## the reaction CHCCCH2CHC* + O* → CHCCCHCHC* + OH* on Rh(211)
rev-vdW-DF2 results
remark: not checked against measurements
energy change of the surface reaction, each species adsorbed on its own: -0.21 eV

## gas-phase oxidative addition Pt(CH3)2(cod) + Si2H6 → Pt(SiH3)2(CH3)2(cod), cod: 1,5-cyclooctadiene
PBE0-D3(BJ)//ωB97X-D3(BJ) results
remark: the same calculation in ωB97M-V missed its lab check on activation energies
enthalpy barrier at 298 K with respect to the free reactants on the singlet potential energy surface: 66.2 kJ mol⁻¹

## clean Ru(0001) surface, one impact of a neutral 25 eV Cl atom, normally incident on a substrate at 0 K, aimed 0.1 Å off the outermost ruthenium atom, along a line 0.10 Å from top-layer ruthenium and 1.48 Å from ruthenium 2.0 Å beneath the top, when the projectile experiences its largest force
r²SCAN results
remark: not checked against measurements; one trajectory, not a mean
system potential energy measured from that of the unperturbed target and the free projectile: 18.45 eV

## zero-bias MIM junction of FE Hf0.5Zr0.5O2(001) (Pca2_1) with Mo(110) on both sides, single-domain cation-ordered film of 8 cation layers, sharp interfaces, bcc Mo electrodes strained to the film lattice, P relative to cubic fluorite
r2SCAN+rVV10 results
remark: not checked against measurements
mid-film out-of-plane polarization as a fraction of the bulk value: 98 %

## reaction Al(acac)(CH3)2* → Al(acac)(CH3)* + CH3* on Co(0001), acac: acetylacetonate
harmonic transition-state theory on rev-vdW-DF2 results
remark: this method missed its lab check on barriers; no saddle, as the path falls straight to the products
log10 k_fwd (s⁻¹) at 200 °C: 13.0
log10 k_fwd (s⁻¹) at 300 °C: 13.1
log10 k_fwd (s⁻¹) at 400 °C: 13.1
log10 of the reverse rate coefficient in s⁻¹ per surface site at 300 °C, for unit coverages of the reacting species: 7.4
log10 of the probability of reaction per surface impingement from the gas at 300 °C: 0.0

## 2H-MoS2 in P63/mmc, point defect La_Mo
DD-RSH-CAM results
remark: not converged with the cell's size; less sure for a partly filled d or f shell; a charge may not be stable; this method missed its lab check
charge-state transition level (3−/2−) referenced to the VBM: 1.38 eV
charge-state transition level (3−/2−) under the CBM: 0.08 eV

## polar Pca2₁ phase of ZrO2 with 12.5 cat.% La and F on 6.25% of anion sites, zero stress, single Zr28La4O60F4 SQS, lowest-energy unconstrained switching path found, 32 f.u. reversed
PBEsol results
remark: not checked against measurements
energy barrier for polarization reversal: 37.7 meV per formula unit

## a shorted capacitor of tetragonal (P4mm) PbTiO3 (001) between RuO2-ended SrRuO3(001) electrodes, 17 cation planes thick, ending in PbO, at -2% biaxial strain, cubic perovskite SrRuO3 strained to fit the film, abrupt single-domain model
PBEsol with a finer k-mesh on r2SCAN+rVV10 geometries results
remark: the same calculation in HSE06 missed its lab check; sensitive to spin; carriers spilled into the film in r2SCAN+rVV10, so barriers and fields reflect a pinned band edge, not the interface
electron SBH at the interface on the tail side of the polarization vector: 1.19 eV
electron barrier Φ_e at the interface with positive bound polarization charge: -0.24 eV
Φ_p (P pointing away from the interface): 0.51 eV
hole barrier height for polarization directed toward the interface: 1.93 eV

## (701)-oriented Al surface in Fm-3m, off-cut from (100), not reconstructed
PBEsol results
remark: not checked against measurements
γ_surf: 1.16 J/m2
observed: Al (Fm-3m): mean surface energy = 1.08 J/m² (solid at melting point)

## gas-phase reaction SeMe(CF3) → SeMe + CF3
a collision-limit estimate on ωB97M(2)//PBE0-D3(BJ) results
remark: not checked against measurements
upper-limit estimate of log10(k_∞ / s⁻¹) at T = 200 °C: -11.9
upper-limit estimate of log10(k_∞ / s⁻¹) at T = 300 °C: -6.6
upper-limit estimate of log10(k_∞ / s⁻¹) at T = 400 °C: -2.9

## hydroxylated monoclinic HfO2(-111) with 2.3 terminal and 2.3 bridging OH per nm², after adsorption of 4.6 HF per nm², 1.31 nm^2 surface supercell
HSE06//r2SCAN+rVV10 results
remark: a rebuilt layer, which a real surface needn't reach
valence band edge of the slab, referenced to the vacuum level: -7.26 eV
slab E_C relative to the vacuum level: -1.26 eV

## α-PbO2-like TiO2 with 1 Ti → Pb and 1 O vacancy per 8-formula-unit cell, most favorable arrangement found, P1 symmetry, no external stress
r2SCAN+rVV10 results
remark: not checked against measurements; the α-PbO2-type cell is partly reconstructed; the α-PbO2-type cell's phonons weren't tested
avg. bond distance for Pb: 2.506 angstrom
effective CN of Pb atoms: 6.1
avg. bond distance for Ti: 1.914 angstrom
effective CN of Ti atoms: 5

## amorphous InGaZnO4, O atom (of a hydroxyl; neighbours Ga at 1.86 Å (which has 5 O), In at 2.17 Å (6 O); H at 1.035 Å; 1.03 Å from the defect) at interstitial H (charge +1; as a hydroxyl; nearest metals Ga at 2.3 Å, Zn at 2.6 Å, In at 2.8 Å, In at 2.9 Å and In at 3.0 Å), 1 eV broadening, energy scale calibrated to ZnO's measured peak
LAK with a full core hole on r2SCAN geometries results
remark: not checked against measurements; a learned potential made the glass; includes a lasting rearrangement of the glass
O K-edge absorption intensity at the top of peak 1 of 2 (as a cross section): 0.73 Mb
σ_peak (O K-edge, 2nd of 2 peaks): 1.42 Mb

## solid W(iPr-guan)(C3H7N)Cl3 (C3H7N has SMILES CC(C)[N-2]), molecular solid with P-1 symmetry, 2-formula-unit primitive cell, idealized ordered version of a disordered crystal
r2SCAN+rVV10//rev-vdW-DF2 results
remark: the same calculation in rev-vdW-DF2 missed its lab check on differences between like compounds
E_sub (no ZPE or thermal corrections): 144.6 kJ mol⁻¹
subl. enthalpy (298 K, ΔE_static − 2RT approximation): 139.7 kJ mol⁻¹

## ordered In0.125Al0.875N in Cm, point defect Bi_In, ordered structure, atoms exchanged with the bulk elements
HSE06 results
remark: not checked against measurements
defect formation energy at mid-gap: 3.75 eV
most stable charge state with the Fermi level at midgap: 1 e
formation energy at the VBM for charge state +2: -0.52 eV
formation energy at the VBM for charge state +1: 1.48 eV
formation energy at the VBM for charge state 0: 4.16 eV

## amorphous indium gallium zinc oxide with an atomic ratio of In:Ga:Zn = 4:2:3, O atom (bonded to 2 In and 1 Ga; 3.09 Å from the defect) at an O vacancy holding one H (charge -1; as H on metal; the missing O was bonded to 2 In and 1 Ga; nearest metals In at 1.9 Å, In at 2.1 Å, Ga at 2.9 Å, In at 3.1 Å and Ga at 3.2 Å)
LAK on r2SCAN geometries results
remark: such values missed their lab check; a learned potential made the glass; it may ionize in a larger cell; metals trap two of the electrons, and in HSE06 such forms are almost never as stable as charge +1; includes a lasting rearrangement of the glass
¹⁷O QCC (C_Q): 4.88 MHz